DFT results

amorphous SiO2 with 4.1 OH per nm², reaction Ru(tmm)(CO)3 → Ru(tmm)(CO)2* + CO (Ru(tmm)(CO)3 = tricarbonyl(trimethylenemethane)ruthenium) at a full inhibitor layer of (3-aminopropyl)triethoxysilane (bound by APTES + H* → SiC7H18NO2* + C2H6O; 1.4 per nm²), 1.45 nm² cell, gas at 10 Pa by transition-state theory on optB88-vdW//r2SCAN+rVV10 (remark: not checked against measurements; from a constrained structure, not a true saddle; one patch of a glass that a learned potential made; the slab has a lower form; with estimated vibrations) -> log10 of the surface reaction rate constant relative to the adsorbed state, k in s⁻¹, T = 250 °C -8.4